SrYPt2 (Amm2) by HSE06 → calculated band gap 0.00 eV
Al3PSb2 (I-4m2), under biaxial strain of +1% in the (110) plane by r²SCAN → calculated band gap 1.13 eV
BeZn4S3Te2 (R3m), under biaxial strain of +1% in the (10-10) plane by HSE06 → calculated band gap 1.26 eV
BaCaZnTe3 (Cmcm), sheared by +6.75% between the [001] and [100] axes by WC → calculated band gap 1.20 eV
Ga3Al2BAs6 (P3m1), +1.6% biaxial strain in the (0001) plane by LDA (remark: doubtful: the gap is so narrow that the bands may be crossed or inverted) → calculated band gap 0.08 eV
TaAl (I4_1/amd) by PBEsol → calculated band gap 0.00 eV; vs experimental value: TaAl (phase not stated): band gap = 0 eV (metallic, no gap)
NaLiIn2Se4 (I-4) by SCAN → calculated band gap 1.96 eV
Ti2Ge5C7 (R3m), +2.4% biaxial strain in (0001), no Poisson relaxation by optPBE-vdW → calculated band gap 1.00 eV